Simulation summary

| crystal | space group | case | method | result |
|---|---|---|---|---|
| Y8Ge3PS4 | R-3m | neutral Ge interstitial, 32-atom cell | GGA-PBEsol | density of states within about 0.4 eV of the Fermi level 0.275 states/eV per atom |
| Cu3AsS4 | P-43m, #215 | Si_S center, 1 out of 16 | HSE | substitution energy 2.57 eV |